{"compound": "MoSi2 thermal ALD using MoO2Cl2 as the first precursor and SiH3N(CH3)2 as the second, on the Mo/Si-terminated tetragonal MoSi2(110) substrate", "system": "doses: 10 Pa for 2 s then 100 Pa for 10 s, with 5 s purges", "method": "a mean-field microkinetic model on rev-vdW-DF2 (worse than guessing on published processes)", "remark": "this model missed its lab check; some by-products' volatility is assumed; no growth of MoSi2, with solid SiO2 favoured; that may be false, as this functional puts deposition too far uphill", "net Mo growth per cycle (100 °C) [atoms/nm²]": 0.00, "net Si growth per cycle (100 °C) [atoms/nm²]": 0.00, "net Mo growth per cycle (300 °C) [atoms/nm²]": 0.00, "net Si growth per cycle (300 °C) [atoms/nm²]": 0.00, "net Mo growth per cycle (400 °C) [atoms/nm²]": 0.00, "net Si growth per cycle (400 °C) [atoms/nm²]": 0.0057}
{"compound": "thermal ALD cycle MoO2I2 / purge / SiH4 / purge for Mo on Mo(111)", "system": "doses: 10 Pa for 2 s then 100 Pa for 10 s, with 5 s purges", "method": "a mean-field microkinetic model on RPBE//rev-vdW-DF2 (worse than guessing on published processes)", "remark": "this model missed its lab check; a real surface may go on oxidising; no growth of Mo, with solid SiO2 favoured; that may be false, as this functional puts deposition too far uphill", "net Mo growth per cycle (100 °C) [atoms/nm²]": 0.00, "net Mo growth per cycle (200 °C) [atoms/nm²]": 0.00, "net Mo growth per cycle (300 °C) [atoms/nm²]": 0.00, "net Mo growth per cycle (400 °C) [atoms/nm²]": -0.053}